First-principles data

Crystal & Method & Remark & Result \\
\hline
CH$_{3}$OH(ads) on NiAl(100) with Al termination & rev-vdW-DF2 & - & ΔZPVE on adsorption 0.04 eV; adsorbate net charge from Bader charge analysis -0.18 e; adsorption-induced work function change at a coverage of one adsorbate per 1.0 nm² -0.70 eV; highest-frequency harmonic mode of the adsorbate 3201 cm^-1 \\
Al(C$_{2}$H$_{5}$)Cl$_{2}$ on the Al/Cu-terminated (101) facet of the θ phase of CuAl$_{2}$ & rev-vdW-DF2 & - & ΔZPVE on adsorption 0 eV; adsorbate net charge from Bader charge analysis -0.31 e; adsorption-induced work function change at a coverage of one adsorbate per 1.41 nm² -0.02 eV; highest-frequency harmonic mode of the adsorbate 2981 cm^-1 \\
H$_{2}$ on Ir(100) & rev-vdW-DF2 & some starts fell apart, so it may be short-lived & ΔZPVE on adsorption 0.03 eV; adsorbate net charge from Bader charge analysis -0.01 e; adsorption-induced work function change at a coverage of one adsorbate per 1.19 nm² -0.03 eV; highest-frequency harmonic mode of the adsorbate 4215 cm^-1 \\
CH3OH adsorbed on Al/Cu-terminated η2-CuAl(001) (axes b < c < a) & rev-vdW-DF2 & - & ΔZPVE on adsorption 0.04 eV; adsorbate net charge from Bader charge analysis -0.15 e; adsorption-induced work function change at a coverage of one adsorbate per 1.23 nm² -0.53 eV; highest-frequency harmonic mode of the adsorbate 3233 cm^-1 \\